Simulation summary

ErMo5 intermetallic (P4/mmm) was studied in PET-OMat-S (machine-learned potential), where its elastic constant C44 equals 63.21 GPa, its Poisson's ratio (Hill average) equals 0.306, its longitudinal speed of sound in a polycrystal equals 5.025 km/s, its transverse speed of sound in a polycrystal equals 2.657 km/s and its elastic Debye temperature equals 341.5 K. Within DFT-PBEsol, hafnium arsenide (HfAs) (R3m) is found to have a resistivity times mean free path, ρλ (along c) of 80.58 10⁻¹⁶ Ω m². lithium cobalt silicide (LiCo2Si) (Fm-3m) (on the lattice of LiRh2Si) was studied in SCAN, where its net moment equals 0.0 μB/atom. Within rVV10, scandium gallium zinc oxide (ScGaZnO4) (R3m) (+1.5% biaxial strain in the (0001) plane) is found to have an energy relative to the unstrained cell of 4.098 meV/atom and a mean in-plane stress, positive in tension of 3.911 GPa. CdZn3SeTe3 (Amm2) (+1% biaxial strain in the (010) plane) was studied in DFT (LDA), where its volume equals 28 Å³/atom. magnesium mercury zinc selenide (MgHgZnSe3) (Cm) was studied in TASK, where its hole mass (harmonic mean over directions) equals 0.420 m_e. Within DFT (LDA), Zr2N2Se (P63/mmc) (at 12 GPa) (remark: without LO-TO splitting) is found to have a top optical phonon of 666 cm-1. Within PET-OMAD-S (machine-learned potential), Pb3HgSeTe3 (Amm2) is found to have an energy of formation of -0.3 eV/atom.